crystal & symmetry & method & result \\
\hline
BiCu$_2$F$_8$ & I222 & r2SCAN+U & D(E$_F$) with spin-orbit interaction 0.11 per eV per atom \\
WRu$_3$ & P-6m2 & r2SCAN & n(W 5d) per atom summed over filled states 4.9; normalized first moment of the occupied W 5d projected density of states about E$_F$ -2.86 eV; n(Ru 4d) per atom summed over filled states 7.2; normalized first moment of the occupied Ru 4d projected density of states about E$_F$ -3.04 eV \\